greenockite (CdS), Al incorporated on the Cd sublattice (AlCd), with the pure elements as reservoirs by DFT-HSE06 (remark: not checked against measurements) → ΔHf (EF = E_VBM + Eg/2) -1.58 eV, most stable charge state with the Fermi level at midgap 1 e, charge-state +1 formation energy (EF at the VB maximum) -2.69 eV
cubic TiSrO3, Fe incorporated on the Ti sublattice (FeTi), with the pure elements as reservoirs by rev-vdW-DF2 with HSE06 band edges (remark: not checked against measurements) → ΔHf (EF = E_VBM + Eg/2) 6.22 eV, most stable charge state with the Fermi level at midgap 1 e
Al2MgO4 spinel in Fd-3m, Be incorporated on the Al sublattice (BeAl), with the pure elements as reservoirs by r2SCAN with HSE06 band edges (remark: not checked against measurements) → ΔHf (EF = E_VBM + Eg/2) 3.24 eV, most stable charge state with the Fermi level at midgap -1 e
beta-Ga2O3 in C2/m, P incorporated on the Ga sublattice (PGa), on the 4i site with 4 O neighbours at a mean 1.85 Å, with the pure elements as reservoirs by rev-vdW-DF2 with HSE06 band edges (remark: not checked against measurements) → ΔHf (EF = E_VBM + Eg/2) -1.62 eV, most stable charge state with the Fermi level at midgap 2 e
AlAs, Ge incorporated on the Al sublattice (GeAl), with the pure elements as reservoirs by r2SCAN with HSE06 band edges (remark: not checked against measurements) → ΔHf (EF = E_VBM + Eg/2) 1.46 eV, most stable charge state with the Fermi level at midgap 1 e
GeAsSe in Pnna, interstitial P, with the pure elements as reservoirs by r2SCAN+rVV10 with HSE06 band edges (remark: a lower state may be missing; not checked against measurements) → ΔHf (EF = E_VBM + Eg/2) 1.76 eV, most stable charge state with the Fermi level at midgap -1 e
GaSb, Sn incorporated on the Ga sublattice (SnGa), with the pure elements as reservoirs by rev-vdW-DF2 with HSE06 band edges (remark: an unsure finite-size correction; not checked against measurements) → ΔHf (EF = E_VBM + Eg/2) 0.80 eV, most stable charge state with the Fermi level at midgap 1 e
3R-MoS2 in R3m, Ti interstitial (Ti_i), with the pure elements as reservoirs by r2SCAN+rVV10 with HSE06 band edges (remark: a lower state may be missing; not checked against measurements) → ΔHf (EF = E_VBM + Eg/2) -0.02 eV, most stable charge state with the Fermi level at midgap 2 e
Al3YN4 in Cm, Ga incorporated on the Al sublattice (GaAl), an ordered alloy, on the 2a site with 4 N neighbours at a mean 1.96 Å, with the pure elements as reservoirs by rev-vdW-DF2 with HSE06 band edges (remark: a lower state may be missing; not checked against measurements) → ΔHf (EF = E_VBM + Eg/2) 1.77 eV, most stable charge state with the Fermi level at midgap 0.00 e
Si2ON2 in Cmc21, Ga on Si's site, with the pure elements as reservoirs by r2SCAN with HSE06 band edges (remark: not checked against measurements) → ΔHf (EF = E_VBM + Eg/2) 2.28 eV, most stable charge state with the Fermi level at midgap -1 e
beta-SiC, Mn interstitial (Mn_i), with the pure elements as reservoirs by DFT-HSE06 (remark: a lower state may be missing; a hybrid suits this metal reservoir poorly; not checked against measurements) → ΔHf (EF = E_VBM + Eg/2) 4.34 eV, most stable charge state with the Fermi level at midgap 2 e, charge-state +2 formation energy (EF at the VB maximum) 2.11 eV, charge-state +1 formation energy (EF at the VB maximum) 3.54 eV
α-quartz SiO2 in P3221, Au interstitial (Au_i), with the pure elements as reservoirs by DFT-HSE06 (remark: a lower state may be missing; not checked against measurements) → ΔHf (EF = E_VBM + Eg/2) 4.26 eV, most stable charge state with the Fermi level at midgap 1 e, charge-state +2 formation energy (EF at the VB maximum) -0.39 eV, charge-state +1 formation energy (EF at the VB maximum) 0.35 eV, charge-state -1 formation energy (EF at the VB maximum) 10.49 eV
h-BN in P63/mmc, Zn interstitial (Zn_i), with the pure elements as reservoirs by rev-vdW-DF2 with HSE06 band edges (remark: a lower state may be missing; not checked against measurements) → ΔHf (EF = E_VBM + Eg/2) 4.14 eV, most stable charge state with the Fermi level at midgap 0.00 e
GaInZnO4 in R3m, P incorporated on the Ga sublattice (PGa), with the pure elements as reservoirs by rev-vdW-DF2 with HSE06 band edges (remark: not checked against measurements) → ΔHf (EF = E_VBM + Eg/2) -0.78 eV, most stable charge state with the Fermi level at midgap 2 e
CuAu-ordered AlGaAs2, Mo interstitial (Mo_i), an ordered alloy, with the pure elements as reservoirs by DFT-HSE06 (remark: a lower state may be missing; a hybrid suits this metal reservoir poorly; not checked against measurements) → ΔHf (EF = E_VBM + Eg/2) 3.12 eV, most stable charge state with the Fermi level at midgap 0.00 e, charge-state +2 formation energy (EF at the VB maximum) 1.83 eV, charge-state +1 formation energy (EF at the VB maximum) 2.21 eV, charge-state 0 formation energy (EF at the VB maximum) 3.12 eV
tetragonal PbTiO3 in P4mm, As on Ti's site, with the pure elements as reservoirs by rev-vdW-DF2 with HSE06 band edges (remark: not checked against measurements) → ΔHf (EF = E_VBM + Eg/2) 6.58 eV, most stable charge state with the Fermi level at midgap 1 e
Al7GaN8 in Cm, Ti interstitial (Ti_i), an ordered alloy, in the growth that favours it most, with chemical potentials relative to the elements of -2.6 eV for Ti by r2SCAN with HSE06 band edges (remark: a lower state may be missing; not checked against measurements) → ΔHf (EF = E_VBM + Eg/2) 7.95 eV
ZrO2 in Pca21, P incorporated on the Zr sublattice (PZr), with the pure elements as reservoirs by DFT-HSE06 (remark: a hybrid suits this metal reservoir poorly; not checked against measurements) → ΔHf (EF = E_VBM + Eg/2) 5.99 eV, most stable charge state with the Fermi level at midgap 1 e, charge-state +1 formation energy (EF at the VB maximum) 3.22 eV, charge-state -1 formation energy (EF at the VB maximum) 10.20 eV
2H-WSe2 in P63/mmc, Zr on W's site, with the pure elements as reservoirs by DFT-HSE06 (remark: a hybrid suits this metal reservoir poorly; not checked against measurements) → ΔHf (EF = E_VBM + Eg/2) -1.67 eV, most stable charge state with the Fermi level at midgap -2 e, charge-state -1 formation energy (EF at the VB maximum) -0.90 eV, charge-state -2 formation energy (EF at the VB maximum) -0.15 eV
Al7BN8 in Cm, C on N's site, an ordered alloy, on the 2a site with 1 B + 3 Al neighbours at a mean 1.83 Å, with the pure elements as reservoirs by rev-vdW-DF2 with HSE06 band edges (remark: not checked against measurements) → ΔHf (EF = E_VBM + Eg/2) 3.81 eV, most stable charge state with the Fermi level at midgap -1 e
sapphire (Al2O3), Na incorporated on the Al sublattice (NaAl), with the pure elements as reservoirs by rev-vdW-DF2 with HSE06 band edges (remark: not checked against measurements) → ΔHf (EF = E_VBM + Eg/2) 4.72 eV, most stable charge state with the Fermi level at midgap -2 e
ZrHfO4 in Cmmm, Bi incorporated on the Hf sublattice (BiHf), with the pure elements as reservoirs by r2SCAN with HSE06 band edges (remark: not checked against measurements) → ΔHf (EF = E_VBM + Eg/2) 8.06 eV, most stable charge state with the Fermi level at midgap -1 e
ZnO, Cu incorporated on the Zn sublattice (CuZn), with the pure elements as reservoirs by r2SCAN with HSE06 band edges (remark: not checked against measurements) → ΔHf (EF = E_VBM + Eg/2) 2.58 eV, most stable charge state with the Fermi level at midgap 0.00 e
GeSi3 in P-4m2, Re incorporated on the Ge sublattice (ReGe), an ordered alloy, with the pure elements as reservoirs by DFT-HSE06 (remark: a hybrid suits this metal reservoir poorly; not checked against measurements) → ΔHf (EF = E_VBM + Eg/2) 2.81 eV, most stable charge state with the Fermi level at midgap -1 e, charge-state 0 formation energy (EF at the VB maximum) 2.93 eV, charge-state -1 formation energy (EF at the VB maximum) 3.27 eV